DFT results

Formula	Case	Method	Remark	C_Q (e²qQ/h) of ¹⁷O [MHz]
melt-quenched amorphous InGaZnO4 (quench rate 3 K/ps)	O atom (bonded to 1 In and 2 Ga; to 2 In and 2 Ga without the defect; 2.63 Å from the defect) at an O vacancy (charge +2; the missing O was bonded to 3 In; nearest metals In at 2.3 Å, In at 2.6 Å, In at 2.7 Å, Ga at 2.8 Å and Ga at 3.1 Å)	HSE06 on r2SCAN geometries	such values missed their lab check; a learned potential made the glass	4.39